When ZnNiSrGe₂ [#119] is calculated with r2SCAN, the orbital-resolved DOS at E_F for Sr 4d (eV⁻¹ per Sr atom) is 0.30, the orbital-resolved DOS at E_F for Ni 3d (eV⁻¹ per Ni atom) is 0.70, the orbital-resolved DOS at E_F for Zn 3d (eV⁻¹ per Zn atom) is 0.017, the orbital-resolved DOS at E_F for Ge 4s (eV⁻¹ per Ge atom) is 0.037 and the orbital-resolved DOS at E_F for Ge 4p (eV⁻¹ per Ge atom) is 0.36.
We ran r²SCAN+rVV10 on La2PbSb [Cmcm] and found that its orbital-resolved DOS at E_F for La 5d (eV⁻¹ per La atom) is 0.70, its orbital-resolved DOS at E_F for La 4f (eV⁻¹ per La atom) is 0.045, its orbital-resolved DOS at E_F for Pb 6s (eV⁻¹ per Pb atom) is 0.005, its orbital-resolved DOS at E_F for Pb 6p (eV⁻¹ per Pb atom) is 0.49, its orbital-resolved DOS at E_F for Sb 5s (eV⁻¹ per Sb atom) is 0.001 and its orbital-resolved DOS at E_F for Sb 5p (eV⁻¹ per Sb atom) is 0.054.